DFT-r2SCAN run on Y3RuPt2 (space group P4/mmm) finished: unscreened plasma energy of the conduction electrons = 5.15 eV, lowest unscreened intraband plasma energy over electric-field directions = 4.56 eV, first (lowest) plasmon energy = 11.54 eV, localised surface plasmon Q factor (−ε1/ε2) for 633 nm light = 0.47, solar energy absorption of an opaque layer = 38 %, visible light transmittance of a 10 nm film = 36 %
DFT-r2SCAN run on MnAgAuZn (space group F-43m, no. 216) finished: unscreened plasma energy of the conduction electrons = 7.73 eV, localised surface plasmon Q factor (−ε1/ε2) for 633 nm light = 2.6, solar energy absorption of an opaque layer = 23 %, visible light transmittance of a 10 nm film = 56 %, mean interband ε″ (800–2500 nm) = 21
r²SCAN+U run on KLi6WO6 (space group R-3m, no. 166) finished: Curie temp. = 1.1 K, molecular-field ordering temperature = 1.4 K, Curie–Weiss temperature = 1.4 K, width of the magnon spectrum = 1.4 meV, spin-wave stiffness constant D = 4.7 meV Å², exchange stiffness coefficient = 0.01 pJ/m
DFT-r2SCAN run on Co21B6Sb2 (space group Fm-3m, no. 225) finished: saturation magnetization = 1.00 T, spin polarization P at the Fermi energy = -40 %
r²SCAN+U run on Sr3Mn2TaO9 (space group P-3m1, no. 164) finished: energy above the convex hull = 0.0 meV atom⁻¹, density = 6.45 g/cc, formation energy with SOC = -2.911 eV atom⁻¹
r²SCAN+U+rVV10 run on NaBaMnCl6 (space group C2) finished: magnetic moment at the Mn site = 3.78 Bohr magnetons
DFT-r2SCAN run on CaNiRhSi2 (space group I-4m2, no. 119) finished: ε″ (interband, 0.5 eV) = 60, ε″ (interband, 0.75 eV) = 49, ε″ (interband, 1 eV) = 30, ε″ (interband, 1.25 eV) = 26, ε″ (interband, 1.5 eV) = 18, ε″ (interband, 2 eV) = 10
DFT-r2SCAN run on Sr2ScO3F (space group P4/nmm, no. 129) finished: splitting of the top two valence bands = 0.00 eV
DFT-r2SCAN run on LaPtCu (space group P63/mmc) finished: ε″ (interband, 0.5 eV) = 42, ε″ (interband, 0.75 eV) = 41, ε″ (interband, 1 eV) = 38, ε″ (interband, 1.25 eV) = 24, ε″ (interband, 1.5 eV) = 13, ε″ (interband, 2 eV) = 17
DFT-r2SCAN run on Y2Ni4CuAs3 (space group P-4m2, no. 115) finished: ωp = 3.63 eV, square root of the mean-square Fermi velocity = 4.01 ×10⁵ m/s, ρ·λ = 16.0 ×10⁻¹⁶ Ω m², lowest Drude plasma frequency = 2.50 eV, maximum plasma frequency = 4.07 eV, ρλ along the most favorable axis = 12.7 ×10⁻¹⁶ Ω m²
DFT-r2SCAN run on Mg4In2Bi (space group I-42d, no. 122) finished: σ_abs/V for a small spherical nanoparticle in water at λ = 400–700 nm = 11 μm²/μm³, σ_abs/V for a small spherical nanoparticle in water at λ = 700–1350 nm = 2.5 μm²/μm³
r²SCAN+rVV10 run on K2Ac2US6 (space group C2/m, no. 12) finished: U 5f orbital occupancy per atom = 2.9, barycentre of the filled part of the U 5f band referenced to the valence band edge Ev = -0.80 eV, S 3p orbital occupancy per atom = 4.7, barycentre of the filled part of the S 3p band referenced to the valence band edge Ev = -2.51 eV
GW (G₀W₀@r²SCAN) run on CdInPS (space group R3m) finished: calculated electronic band gap = 1.69 eV
DFT-r2SCAN run on Ca3In2Ga9 (space group Immm) finished: real permittivity ε′ at 633 nm = -4.5, imaginary dielectric function ε2(633 nm) = 32
DFT-r2SCAN run on Na3AgO2 (space group Ibam, no. 72) finished: elastic constant C11 = 107 GPa, elastic constant C12 = 37.5 GPa, elastic constant C13 = 32.1 GPa, elastic constant C22 = 111 GPa, elastic constant C23 = 33.8 GPa, elastic constant C33 = 102 GPa
DFT-r2SCAN run on Ca2Rh5AlB2 (space group P4/mbm) finished: principal component of the electric field gradient at the calcium site = 5.35 ×10²¹ V/m², EFG asymmetry parameter η at the Ca site = 0.35, magnitude of the Ca quadrupole coupling constant = 5.28 MHz, max. NQR freq. (Ca) = 1.12 MHz, principal component of the electric field gradient at the aluminum site = 1.34 ×10²¹ V/m², EFG asymmetry parameter η at the Al site = 0.00
DFT-r2SCAN run on MgNi2Si (space group Pnma, no. 62) finished: magnitude of the Ni quadrupole coupling constant = 7.82 MHz, max. NQR freq. (Ni) = 3.96 MHz, principal component of the electric field gradient at the silicon site = 2.90 ×10²¹ V/m², EFG asymmetry parameter η at the Si site = 0.09
DFT-r2SCAN run on CrNi14Rh (space group Amm2, no. 38) finished: average volume per atom = 10.9 Å³ per atom
r²SCAN+U run on U3O8 (uranous-uranic oxide) (space group Cmmm, no. 65) finished: shear modulus = 64.7 GPa, Young's modulus of elasticity = 174 GPa, Poisson's ratio = 0.34, density = 8.28 g/cc, incompressibility K = 178 GPa, universal anisotropy index A^U = 4.7; vs measured: U3O8 (Amm2): Young's modulus 172.2 GPa (293 K), density 8.38 g/cm³
r²SCAN+rVV10 run on FrHgPuSe3 (space group Cmcm, no. 63) finished: energy above the convex hull = 0.0 meV atom⁻¹, density = 7.71 g/cc, formation energy with SOC = -1.316 eV atom⁻¹
DFT-r2SCAN run on CaIrO3-type sodium trifluorozincate finished: splitting of the top two valence bands = 0.16 eV
r²SCAN+U run on Sr3Fe2PtO9 (space group P-3m1) finished: principal component of the electric field gradient at the iron site = -0.16 ×10²¹ V/m², EFG asymmetry parameter η at the Fe site = 0.00
r²SCAN+rVV10 shifted to the HSE06 gap run on Ba2Ti3Se8 (space group C2/m, no. 12) finished: refractive index n for 589 nm light polarised at 11° to the c axis = 2.86, b-axis refractive index at 589 nm = 3.06, real part of the refractive index at 589 nm with the electric field 28° off the a axis = 3.49
DFT-r2SCAN run on ZrPdAl (space group Cmcm, no. 63) finished: heat of formation = -0.75 eV atom⁻¹